DFT results

Compound & Space group & System & Theory & Remark & Result & expt. \\
\hline
HfZr5Ga3O3 & Cm & - & r²SCAN & - & mean distance from Hf to its 3 nearest neighbours 2.278 Å; mean distance from Zr to its 3 nearest neighbours 2.327 Å & - \\
InAl$_{3}$P$_{2}$Sb$_{2}$ & Amm2 & - & GGA-PBEsol & - & shear modulus (Hill average) 32.10 GPa; Young's modulus (Hill average) 82.38 GPa; highest zone-centre vibration of the computed cell 373.6 cm⁻¹; Poisson's ratio (Hill average) 0.283; Vickers hardness (empirical estimate) 4.848 GPa; longitudinal speed of sound in a polycrystal 5.124 km/s & - \\
LuScSe$_{2}$ & R3m & - & PET-MAD-S 1.6 (machine-learned potential) & - & lowest optical phonon at the zone centre (negative if imaginary) 125.8 cm⁻¹ & - \\
Si$_{4}$C$_{3}$Ge & P-43m & -1.5% isotropic strain within the (001) plane & LDA & - & energy relative to the unstrained cell 5.630 meV/atom; mean in-plane stress, positive in tension -4.993 GPa & - \\
PbRu2O6 & P-31m & - & SCAN & doubtful: it includes the strain energy of another functional's geometry & formation energy -1.14 eV per atom & - \\
TiMo$_{2}$Ir & F-43m & - & MS1 & - & formation energy -0.34 eV per atom & - \\
HfZrSSe$_{3}$ & P1 & - & rVV10 & - & theoretical band gap 0.46 eV & - \\
nickel disilicide (NiSi$_{2}$) & P4/mmm & - & HSE & - & formation energy -0.18 eV per atom & NiSi2 (Fm-3m): formation enthalpy -94.2 kJ/mol (298 K) \\
LaGaSe2 & P21 & at 2 GPa & GGA-PBEsol & - & lattice constant a 4.013 Å; lattice constant b 6.767 Å; lattice constant c 7.131 Å; density 6.551 g/cm³; mean distance to the nearest neighbour 2.697 Å; shortest distance from Ga to its first shell of neighbours 2.488 Å & - \\
H$_{5}$NBr$_{2}$ & Imm2 & - & r²SCAN+D3(BJ) & - & volume 15.8 Å³ per atom & - \\
Au$_{3}$Pd$_{2}$In & P-6m2 & - & GGA-PBEsol & - & lowest optical phonon at the zone centre (negative if imaginary) 36.96 cm⁻¹ & - \\
MoP2 & C2/m & at 12 GPa & AM05 & - & volume 13.4 Å³ per atom & - \\
TiIrGe & F-43m & - & r²SCAN & doubtful & phonon-limited resistivity at 300 K 121.0 μΩ cm & - \\
ScGaN$_{2}$ & R-3m & uniaxial [11-20] strain of +1.6% & r²SCAN & - & theoretical band gap 1.85 eV & - \\
GeSi$_{3}$ & Pmmn & - & LDA (VWN) & - & theoretical smallest direct gap 0.598 eV & - \\
Sr$_{6}$HfO$_{8}$ & Fm-3m & - & HSE & - & volume 17.3 Å³ per atom & - \\